First-principles data

[r2SCAN] KNaS₂Zn (space group C2/c): K-site bond length averaged over the 6 nearest neighbours = 3.353 angstrom
[HSE06] RbBe4As3 (space group P4/mmm), on the lattice of KBe4As3: calculated band gap Eg = 1.09 eV
[PBEsol] Mg₂Se₃TeZn₂ (space group Pm): E_form = -0.85 eV/atom
[HSE06] Ba₂CuIr (space group R3m), (0001) biaxial strain, ε = -1.5%: calculated band gap Eg = 0.00 eV